Computed values

HSE06 ΔSCF on r²SCAN geometries predicts that an O atom (of a hydroxyl; neighbours Ga at 1.81 Å (which has 4 O), Zn at 1.96 Å (4 O); H at 1.034 Å; 1.03 Å from the defect) at interstitial H (charge +1; as a hydroxyl; nearest metals Ga at 2.2 Å, Zn at 2.3 Å, Zn at 2.4 Å, In at 3.1 Å and Ga at 3.1 Å) in low-density non-crystalline InGaZnO4 (mass density 4.75 g/cm³) (remark: a learned potential made the glass; includes a lasting rearrangement of the glass; without the cell's charged background, about 0.2 eV higher per unit of positive charge) has a core-level O 1s binding-energy shift (relative to its element's mean in the defect-free film) of 1.46 eV.

r²SCAN ΔSCF on r²SCAN+rVV10 geometries gives an O atom (in a molecule with no bond to the surface; bonded to H and C; donating an H bond to O) of intact adsorbed CF3COOH on α-cristobalite SiO2(101) with 4.9 single silanols per nm² (coverage 0.61 per nm²) (remark: not checked against measurements) a core-level O 1s binding-energy shift (relative to O bonded to H and C in gaseous CF3COOH) of -1.21 eV, an initial-state part of the O 1s shift (relative to O bonded to H and C in gaseous CF3COOH) of -0.07 eV and a final-state (screening) part of the O 1s shift (relative to O bonded to H and C in gaseous CF3COOH) of -1.14 eV.